{"formula": "Y5SiSe5", "sg": "C2/m", "case": "(010) surface, 8.5 Å film", "xc": "LDA", "remark": "doubtful: it includes the strain energy of another functional's geometry", "surface energy [J/m2]": 0.7}
{"formula": "Cu2Ag7", "sg": "P-3m1", "case": "(10-11) surface, 9.7 Å thick film", "xc": "PBEsol", "surface energy [J/m2]": 1.2}